Computed values

At the AM05 level, Cs2RuCl4Br2 (I4/mmm) shows a formation energy of -1.36 eV/atom.

At the MACE-MPA-0 (machine-learned potential) level, the (10-10) facet of CaBi (P6_3/mmc) (12.6 Å film) shows a surface energy γ of 0.49 J/m².

According to r2SCAN, a neutral O vacancy in NaCd2GaO4 (I-42m) (40-atom cell, from the pure elements) has an E_f of 3.54 eV.

At the PBEsol level, Rh2NiAl4 (R-3m) shows an average volume per atom of 14.1 Å3/atom.

At the r2SCAN level, v_Mg^{×} (site 1 of 3) in Mg6VCrO8 (P4/mmm) (32-atom cell) shows a mean radial displacement of the defect's first coordination shell (positive outward) of 0.120 angstrom and a maximum atomic displacement in the host lattice of 0.154 angstrom.

At the rev-vdW-DF2 level, V_La^{×} (12-fold site) in La3Al4Si6 (P-3m1) (52-atom cell) shows an average DOS within approximately ±0.4 eV of the Fermi level of 0.306 states/eV per atom.

At the r2SCAN+D3(BJ)-ATM level, In_i^{×} in In4Ga3Te6Se (P-1) (28-atom cell) shows an average DOS within approximately ±0.4 eV of the Fermi level of 0.391 states/eV per atom.

According to HSE06, Ag_Ir (next to 8 Cu, 2 Ir and 2 Pt) in Ir3PtCu4 (C2/m) (8.33% Ag) has an average DOS within approximately ±0.4 eV of the Fermi level of 0.654 states/eV per atom.